Calculated properties

| Formula | Symmetry | Case | Method | Result |
|---|---|---|---|---|
| LiZrRhSn | F-43m | (110) surface, 9.0 Å slab | HISS+SOC | calculated smallest direct gap 0.319 eV |
| Ca5In | P4/mmm | neutral Vac_{Ca} center (site 3 of 3), calculated in a cell of 24 atoms | r²SCAN | density of states within about 0.4 eV of the Fermi level 0.913 states/eV per atom |